Simulation summary

InCuGa<sub>2</sub>O<sub>4</sub> in P-6m2, +3.38% shear, axes [0001] and [11-20]; PBEsol; average nearest-neighbor distance: 1.971 angstrom; min. O–1NN distance: 1.844 angstrom; longest O–neighbour distance in the first coordination sphere: 2.257 angstrom